First-principles data

Compound	Symmetry	Theory	Remark	Largest atomic moment [μB]	Magnetisation [T]	Size of the spin polarisation at Fermi level [%]	Lead of parallel spins over the best other order [meV per magnetic atom]
CeThSi4	I-4m2	r²SCAN	the magnetic order is undecided	0.79	0.00	0.00	-2